Calculated properties

Q: What does PET-OMAD-S (machine-learned potential) give for the In₂GeSTe₂(110) surface [I4mm, No. 107] (d_slab = 8.9 Å) (remark: doubtful: the cell's symmetry or starting geometry may have kept it from a lower structure)?
A: The surface energy γ is 0.23 J m⁻².

Task: estimate the PET-OMat-S (machine-learned potential) result for the BaCoTe₂O₈(100) surface [C2/m, No. 12] (d_slab = 4.2 Å).
Answer: surface energy γ 0.69 J m⁻²

Q: What does PET-MAD-S 1.6 (machine-learned potential) give for the (11-20) surface of Mg2YAs2 [P-3m1] (10.7 Å film)?
A: The surface energy γ is 0.92 J m⁻².

Q: What does HISS+SOC give for a (010)-oriented surface of yttrium cobalt telluride Y₃CoTe [P2₁/m, No. 11] (d_slab = 5.8 Å) (remark: doubtful: it includes the strain energy of another functional's geometry)?
A: The surface energy γ is 0.94 J m⁻².

Task: estimate the HSE06 result for a (112̄0)-oriented surface of sodium silver thallium selenide NaAg₂TlSe₂ [P3̄m1, No. 164] (d_slab = 4.5 Å).
Answer: surface energy γ 0.30 J m⁻²

Q: What does CHGNet 0.3.0+D3(BJ) (machine-learned potential) give for the Ca₂AsI(112̄0) surface [R3̄m, No. 166] (d_slab = 4.3 Å)?
A: The surface energy γ is 0.70 J m⁻².

Q: What does vdW-DF-cx give for the (010) surface of IrSn4 [Ccce] (11.5 Å film) (remark: doubtful: it includes the strain energy of another functional's geometry)?
A: The surface energy γ is 0.88 J m⁻².

Task: estimate the r²SCAN result for a (101)-oriented surface of Y₅Au₄Al intermetallic [P4/mmm, No. 123] (d_slab = 10.5 Å).
Answer: surface energy γ 1.39 J m⁻²

Task: estimate the GGA-PBEsol result for a (112̄0)-oriented surface of BaAgBi intermetallic [P6₃/mmc, No. 194] (d_slab = 4.9 Å).
Answer: surface energy γ 0.64 J m⁻²

Q: What does r2SCAN+SOC give for a (010)-oriented surface of niobium ruthenium phosphide NbRuP [Pnma, No. 62] (d_slab = 5.6 Å) (remark: doubtful: it includes the strain energy of another functional's geometry)?
A: The surface energy γ is 2.64 J m⁻².

Task: estimate the HSE06 result for a (010)-oriented surface of lanthanum yttrium scandium oxide LaY₂ScO₆ [Cm, No. 8] (d_slab = 3.7 Å).
Answer: surface energy γ 0.94 J m⁻²

Q: What does HSE06 give for a (101)-oriented surface of Ca₄AlSn₃ intermetallic [I4/mcm, No. 140] (d_slab = 8.0 Å) (remark: doubtful: it includes the strain energy of another functional's geometry)?
A: The surface energy γ is 0.84 J m⁻².

Q: What does BLYP give for the (0001) surface of 9R Li [R-3m] (22.3 Å film) (remark: doubtful: it includes the strain energy of another functional's geometry)?
A: The surface energy γ is 0.36 J m⁻².

Q: What does GGA-PBEsol give for the americium(III) oxychloride(101) surface [P4/nmm, No. 129] (d_slab = 10.2 Å)?
A: The surface energy γ is 0.86 J m⁻².

Task: estimate the PET-OMAD-S (machine-learned potential) result for the (110) surface of Pt3Ag7 [Pmm2] (6.9 Å film).
Answer: surface energy γ 1.17 J m⁻²

Q: What does GGA-PBEsol give for a (001)-oriented surface of ScTiNi intermetallic [Pnma, No. 62] (d_slab = 7.3 Å)?
A: The surface energy γ is 1.96 J m⁻².